Relaxed structures from a DFT study of CH3CCHCCH2 adsorbed on Al-terminated RuAl(100) precovered with 7.4 Al per nm²

They can include metastable forms and reference structures, such as a clean host or a free molecule. Learned potentials proposed many of the starting structures, and made any amorphous part.

A slab (Al56C5H6Ru36), relaxed in rev-vdW-DF2 with the first 48 atoms held:
103
Lattice="10.7907 0 0 -4.1503 9.9606 0 0 0 27.5" pbc="T T F"
Al 0 0 6
Al 4.15 0.83 6
Al 8.3 1.66 6
Al 1.66 2.49 6
Al 5.81 3.32 6
Al -0.83 4.15 6
Al 3.32 4.98 6
Al 7.471 5.81 6
Al 0.83 6.64 6
Al 4.98 7.471 6
Al -1.66 8.3 6
Al 2.49 9.131 6
Ru 2.075 0.415 7.496
Ru 6.225 1.245 7.496
Ru -0.415 2.075 7.496
Ru 3.735 2.905 7.496
Ru 7.886 3.735 7.496
Ru 1.245 4.565 7.496
Ru 5.395 5.395 7.496
Ru -1.245 6.225 7.496
Ru 2.905 7.056 7.496
Ru 7.055 7.886 7.496
Ru 0.415 8.716 7.496
Ru 4.565 9.546 7.496
Al 0 0 8.993
Al 4.15 0.83 8.993
Al 8.3 1.66 8.993
Al 1.66 2.49 8.993
Al 5.81 3.32 8.993
Al -0.83 4.15 8.993
Al 3.32 4.98 8.993
Al 7.471 5.81 8.993
Al 0.83 6.64 8.993
Al 4.98 7.471 8.993
Al -1.66 8.3 8.993
Al 2.49 9.131 8.993
Ru 2.075 0.415 10.489
Ru 6.225 1.245 10.489
Ru -0.415 2.075 10.489
Ru 3.735 2.905 10.489
Ru 7.886 3.735 10.489
Ru 1.245 4.565 10.489
Ru 5.395 5.395 10.489
Ru -1.245 6.225 10.489
Ru 2.905 7.056 10.489
Ru 7.055 7.886 10.489
Ru 0.415 8.716 10.489
Ru 4.565 9.546 10.489
Al 8.316 1.648 11.939
Al -0.84 4.16 11.937
Al 0.801 6.663 11.94
Al 2.485 9.131 11.945
Al 4.131 0.816 11.988
Al 1.677 2.464 11.98
Al 5.796 3.327 11.961
Al 3.346 4.96 11.953
Al 7.461 5.845 11.997
Al 5.013 7.472 11.979
Al -1.698 8.319 12.022
Al -4.112 9.943 12.012
Ru 7.9 3.71 13.441
Ru 1.222 4.6 13.413
Ru 2.886 7.039 13.428
Ru 6.264 1.24 13.468
Ru -0.424 2.088 13.49
Ru 3.757 2.904 13.545
Ru -1.25 6.236 13.533
Ru 4.603 9.576 13.505
Ru 5.394 5.382 13.558
Ru 0.383 8.667 13.555
Ru 2.072 0.44 13.678
Ru 7.037 7.897 13.731
Al -0.831 4.153 14.749
Al 2.509 9.107 14.688
Al 4.271 0.798 14.773
Al 8.32 1.692 14.841
Al 1.596 2.66 14.793
Al 5.896 3.29 14.824
Al 3.242 4.983 14.786
Al 7.526 5.664 14.833
Al 0.846 6.584 14.844
Al 4.864 7.476 14.757
Al -0.039 0.129 14.993
Al -1.658 8.272 14.98
Al 2.223 0.726 16.388
Al 6.928 7.639 16.494
Al 3.836 2.864 16.558
Al 5.3 5.379 16.589
Al 2.965 7.016 16.633
Al 4.364 9.445 16.642
Al 6.255 1.16 16.66
Al 0.834 8.671 16.745
C 0.251 0.211 17.098
C -1.963 8.489 17.073
H 9.812 1.988 17.486
H -0.649 6.894 17.759
C -0.775 7.987 17.825
C -2.889 9.365 17.766
C -0.357 1.263 18.035
H 0.443 1.834 18.542
H 9.798 0.822 18.823
H -0.757 8.288 18.889
H -2.774 9.462 18.859

A slab (Al56C5H6Ru36), relaxed in rev-vdW-DF2 with the first 48 atoms held:
103
Lattice="10.7907 0 0 -4.1503 9.9606 0 0 0 27.5" pbc="T T F"
Al 0 0 6
Al 4.15 0.83 6
Al 8.3 1.66 6
Al 1.66 2.49 6
Al 5.81 3.32 6
Al -0.83 4.15 6
Al 3.32 4.98 6
Al 7.471 5.81 6
Al 0.83 6.64 6
Al 4.98 7.471 6
Al -1.66 8.3 6
Al 2.49 9.131 6
Ru 2.075 0.415 7.496
Ru 6.225 1.245 7.496
Ru -0.415 2.075 7.496
Ru 3.735 2.905 7.496
Ru 7.886 3.735 7.496
Ru 1.245 4.565 7.496
Ru 5.395 5.395 7.496
Ru -1.245 6.225 7.496
Ru 2.905 7.056 7.496
Ru 7.055 7.886 7.496
Ru 0.415 8.716 7.496
Ru 4.565 9.546 7.496
Al 0 0 8.993
Al 4.15 0.83 8.993
Al 8.3 1.66 8.993
Al 1.66 2.49 8.993
Al 5.81 3.32 8.993
Al -0.83 4.15 8.993
Al 3.32 4.98 8.993
Al 7.471 5.81 8.993
Al 0.83 6.64 8.993
Al 4.98 7.471 8.993
Al -1.66 8.3 8.993
Al 2.49 9.131 8.993
Ru 2.075 0.415 10.489
Ru 6.225 1.245 10.489
Ru -0.415 2.075 10.489
Ru 3.735 2.905 10.489
Ru 7.886 3.735 10.489
Ru 1.245 4.565 10.489
Ru 5.395 5.395 10.489
Ru -1.245 6.225 10.489
Ru 2.905 7.056 10.489
Ru 7.055 7.886 10.489
Ru 0.415 8.716 10.489
Ru 4.565 9.546 10.489
Al 2.475 9.153 11.941
Al 0.028 0.008 11.992
Al 4.124 0.847 12.004
Al 8.3 1.679 11.968
Al 1.694 2.443 12.016
Al 5.809 3.33 11.995
Al -0.829 4.136 11.955
Al 3.335 4.958 11.97
Al 7.458 5.812 11.977
Al 0.813 6.638 11.953
Al 4.995 7.467 11.953
Al -1.675 8.305 11.994
Ru 2.878 7.072 13.427
Ru 6.229 1.274 13.507
Ru -0.41 2.109 13.514
Ru 7.953 3.745 13.533
Ru 1.232 4.533 13.455
Ru 5.394 5.397 13.528
Ru -1.23 6.159 13.492
Ru 7.042 7.881 13.537
Ru 0.406 8.703 13.497
Ru 4.556 9.576 13.457
Ru 3.738 2.932 13.638
Ru 2.059 0.38 13.676
Al 4.919 7.501 14.732
Al 2.488 9.142 14.733
Al 4.171 0.816 14.829
Al 3.239 5.072 14.784
Al 7.503 5.784 14.849
Al 0.824 6.581 14.81
Al -1.628 8.13 14.841
Al 10.71 0.045 14.858
Al 8.332 1.688 14.863
Al 5.926 3.349 14.866
Al 1.595 2.497 15
Al -0.742 4.136 15.079
Al 6.184 1.182 16.648
Al 3.813 3.107 16.554
Al 5.272 5.502 16.599
Al 6.869 7.875 16.6
Al 0.518 8.696 16.603
Al 2.877 7.168 16.653
Al 4.421 9.494 16.67
Al -2.033 9.867 16.721
C 1.844 2.704 17.04
C -0.19 4.302 17.015
H -1.147 6.193 17.527
C 0.897 3.695 17.592
C 1.876 1.454 17.948
C -1.053 5.159 17.912
H 8.705 4.769 17.962
H 0.909 1.327 18.469
H 2.664 1.449 18.723
H 1.021 3.859 18.682
H -0.661 5.222 18.942

A slab (Al56C5H6Ru36), relaxed in rev-vdW-DF2 with the first 48 atoms held:
103
Lattice="10.7907 0 0 -4.1503 9.9606 0 0 0 27.5" pbc="T T F"
Al 0 0 6
Al 4.15 0.83 6
Al 8.3 1.66 6
Al 1.66 2.49 6
Al 5.81 3.32 6
Al -0.83 4.15 6
Al 3.32 4.98 6
Al 7.471 5.81 6
Al 0.83 6.64 6
Al 4.98 7.471 6
Al -1.66 8.3 6
Al 2.49 9.131 6
Ru 2.075 0.415 7.496
Ru 6.225 1.245 7.496
Ru -0.415 2.075 7.496
Ru 3.735 2.905 7.496
Ru 7.886 3.735 7.496
Ru 1.245 4.565 7.496
Ru 5.395 5.395 7.496
Ru -1.245 6.225 7.496
Ru 2.905 7.056 7.496
Ru 7.055 7.886 7.496
Ru 0.415 8.716 7.496
Ru 4.565 9.546 7.496
Al 0 0 8.993
Al 4.15 0.83 8.993
Al 8.3 1.66 8.993
Al 1.66 2.49 8.993
Al 5.81 3.32 8.993
Al -0.83 4.15 8.993
Al 3.32 4.98 8.993
Al 7.471 5.81 8.993
Al 0.83 6.64 8.993
Al 4.98 7.471 8.993
Al -1.66 8.3 8.993
Al 2.49 9.131 8.993
Ru 2.075 0.415 10.489
Ru 6.225 1.245 10.489
Ru -0.415 2.075 10.489
Ru 3.735 2.905 10.489
Ru 7.886 3.735 10.489
Ru 1.245 4.565 10.489
Ru 5.395 5.395 10.489
Ru -1.245 6.225 10.489
Ru 2.905 7.056 10.489
Ru 7.055 7.886 10.489
Ru 0.415 8.716 10.489
Ru 4.565 9.546 10.489
Al 8.298 1.683 11.94
Al -0.842 4.148 11.939
Al 0.82 6.639 11.945
Al 2.48 9.134 11.935
Al 4.141 0.844 11.973
Al 1.677 2.476 11.98
Al 5.794 3.34 11.999
Al 3.348 4.957 11.987
Al 7.431 5.828 12
Al 5.027 7.435 12.003
Al -1.684 8.31 11.991
Al -4.107 9.946 11.982
Ru 2.901 7.043 13.436
Ru 4.581 9.566 13.384
Ru 6.263 1.241 13.5
Ru -0.434 2.09 13.501
Ru 7.891 3.718 13.499
Ru 1.217 4.565 13.467
Ru -1.243 6.217 13.476
Ru 0.442 8.693 13.486
Ru 2.072 0.418 13.567
Ru 3.741 2.92 13.574
Ru 5.361 5.395 13.728
Ru 7.052 7.912 13.745
Al 4.194 0.809 14.737
Al 2.559 9.108 14.743
Al 1.615 2.524 14.838
Al -0.836 4.161 14.773
Al 7.544 5.749 14.802
Al 0.811 6.602 14.832
Al -1.562 8.261 14.835
Al 10.698 0.13 14.884
Al 8.324 1.628 14.861
Al 5.885 3.267 14.883
Al 3.129 4.991 14.886
Al 4.875 7.578 14.875
Al 0.486 8.769 16.539
Al 2.199 0.393 16.593
Al 6.223 1.098 16.647
Al 3.777 2.789 16.594
Al 4.989 5.271 16.593
Al 7.058 8.171 16.564
Al 2.708 7.119 16.759
Al 4.378 9.341 16.963
H 7.839 5.844 17.735
C 5.748 6.532 17.91
C 7.207 6.708 17.989
C 3.639 7.84 18.431
C 4.917 7.314 18.744
H 7.586 7.213 18.894
H 2.038 9.102 19.222
C 2.797 8.382 19.57
H 5.372 7.665 19.691
H 2.255 7.57 20.086
H 3.421 8.89 20.326

A slab (Al56C5H6Ru36), relaxed in rev-vdW-DF2 with the first 48 atoms held:
103
Lattice="10.7907 0 0 -4.1503 9.9606 0 0 0 27.5" pbc="T T F"
Al 0 0 6
Al 4.15 0.83 6
Al 8.3 1.66 6
Al 1.66 2.49 6
Al 5.81 3.32 6
Al -0.83 4.15 6
Al 3.32 4.98 6
Al 7.471 5.81 6
Al 0.83 6.64 6
Al 4.98 7.471 6
Al -1.66 8.3 6
Al 2.49 9.131 6
Ru 2.075 0.415 7.496
Ru 6.225 1.245 7.496
Ru -0.415 2.075 7.496
Ru 3.735 2.905 7.496
Ru 7.886 3.735 7.496
Ru 1.245 4.565 7.496
Ru 5.395 5.395 7.496
Ru -1.245 6.225 7.496
Ru 2.905 7.056 7.496
Ru 7.055 7.886 7.496
Ru 0.415 8.716 7.496
Ru 4.565 9.546 7.496
Al 0 0 8.993
Al 4.15 0.83 8.993
Al 8.3 1.66 8.993
Al 1.66 2.49 8.993
Al 5.81 3.32 8.993
Al -0.83 4.15 8.993
Al 3.32 4.98 8.993
Al 7.471 5.81 8.993
Al 0.83 6.64 8.993
Al 4.98 7.471 8.993
Al -1.66 8.3 8.993
Al 2.49 9.131 8.993
Ru 2.075 0.415 10.489
Ru 6.225 1.245 10.489
Ru -0.415 2.075 10.489
Ru 3.735 2.905 10.489
Ru 7.886 3.735 10.489
Ru 1.245 4.565 10.489
Ru 5.395 5.395 10.489
Ru -1.245 6.225 10.489
Ru 2.905 7.056 10.489
Ru 7.055 7.886 10.489
Ru 0.415 8.716 10.489
Ru 4.565 9.546 10.489
Al -0.863 4.166 11.926
Al 0.825 6.647 11.937
Al 2.503 9.129 11.949
Al 4.151 0.829 11.97
Al 8.279 1.672 11.961
Al 1.687 2.475 11.954
Al 5.802 3.335 12.002
Al 3.369 4.965 11.984
Al 7.426 5.835 12.025
Al 5.007 7.447 12.005
Al -1.686 8.309 11.971
Al -4.13 9.939 11.976
Ru -0.431 2.126 13.419
Ru 1.222 4.567 13.421
Ru 2.08 0.424 13.541
Ru 6.248 1.228 13.515
Ru 7.88 3.763 13.547
Ru -1.255 6.219 13.464
Ru 2.893 7.026 13.48
Ru 0.428 8.674 13.491
Ru 4.596 9.567 13.502
Ru 3.732 2.881 13.553
Ru 5.423 5.368 13.727
Ru 7.056 7.922 13.703
Al 2.515 9.098 14.731
Al -0.039 0.218 14.814
Al 4.189 0.77 14.773
Al 8.33 1.709 14.837
Al 1.584 2.57 14.804
Al -0.824 4.164 14.756
Al 3.199 4.941 14.814
Al 0.796 6.554 14.804
Al 4.884 7.472 14.817
Al -1.582 8.263 14.778
Al 5.854 3.241 14.889
Al 7.613 5.832 15.041
Al 2.081 0.476 16.426
Al 6.88 8.241 16.437
Al 3.731 2.742 16.582
Al 2.825 7.063 16.62
Al 0.477 8.544 16.598
Al 4.458 9.532 16.635
Al 6.152 1.008 16.689
Al 4.988 5.255 16.714
C 7.671 6.319 17.053
C -1.535 8.468 17.384
H 7.051 4.4 17.814
C 6.707 5.453 17.818
C -2.409 7.308 17.765
H 3.56 0.141 18.617
C -1.26 9.234 18.735
H 6.553 5.76 18.869
H -2.569 7.264 18.858
H -2.196 9.596 19.2
H -0.779 8.548 19.454
